Calculated properties

According to LDA, the CoB(001) surface (Pnma) (thickness t = 7.7 Å) has an electronic DOS in a window of about ±0.2 eV centered on the Fermi energy of 0.704 states/eV per atom.
At the PBEsol level, the (100) surface of Li2Sr2CTe (Pmn21) (8.2 Å film) shows a surface energy per unit area of 0.46 J/m2.
According to PBE, the CsCl-type TiZn(110) surface (thickness t = 4.4 Å) (remark: doubtful: it includes the strain energy of another functional's geometry) has a surface energy per unit area of 2.02 J/m2.
At the HSEsol level, the (11-20) surface of Sn2GeSeTe2 (P3m1) (4.3 Å film) shows an electron affinity χ of 3.84 eV.
At the HSE06@PBE level, a (001) slab of HfO2 (thickness: approx. 10 Å) shows an electron affinity χ of 1.64 eV.
At the PBEsol level, the NbReSi4(100) surface (C2/m) (thickness t = 11.9 Å) shows a calculated bandgap energy of 0.00 eV.
At the LDA level, a nanosheet of PtZnO2 (P4/nmm) (layer count 2) shows a calculated bandgap energy of 0.66 eV.
At the HSE06@PBE level, 1T-HfS2 shows a calculated bandgap energy of 1.73 eV. Experimentally, it has a band gap of 1.96 eV.
At the PBE level, the (110) surface of zinc-blende GaN (F-43m) (8.0 Å film) shows a ⟨d_NN⟩ of 1.922 angstrom, a slab thickness between the outermost nuclei of 6.497 angstrom and a minimum distance between any two atoms of 1.863 angstrom.
At the AM05 level, a neutral F vacancy in perovskite KMgF3 (Pm-3m) (40-atom cell) (remark: doubtful: a missing or small moment may come from starting with too little spin, or none) shows a net spin magnetization integrated over the cell of 0.000 Bohr magnetons and a maximum atom-resolved spin moment of 0.000 Bohr magnetons.
At the vdW-DF2 level, Cu3Au-type VIr3 shows an electronic DOS in a window of about ±0.4 eV centered on the Fermi energy of 0.675 states/eV per atom.
At the WC level, a neutral O interstitial in Hg2SSe (P3m1) (36-atom cell, from the pure elements) (remark: doubtful: it includes the strain energy of another functional's geometry) shows an energy of formation of -0.07 eV.
According to MACE-MPA-0+D3(BJ) (machine-learned potential), the CdBiS2Br(100) surface (C2/m) (thickness t = 13.3 Å) has a surface energy per unit area of 0.52 J/m2.
According to PBE, GaAl4P5 (I-4m2) has an E_form of -0.59 eV per atom.
At the PW91 level, the Ti6GaAl5(001) surface (C2/m) (thickness t = 5.9 Å) shows a work function of 3.77 eV.
At the PET-OMat-S (machine-learned potential) level, a Zr_La center in hexagonal La2O3 (1 out of 12) shows an energy of substitution of 1.24 eV.